Simulation summary

Task: estimate the HSE06 on r2SCAN+rVV10 geometries result for a (001)-oriented SrTiO3/SrZrO3 perovskite superlattice (1 and 3 cation planes in turn, stress-free) (remark: not checked against measurements).
Answer: energy with respect to 0.25 SrTiO3 + 0.75 SrZrO3 in their perovskite phases 46.3 meV per formula unit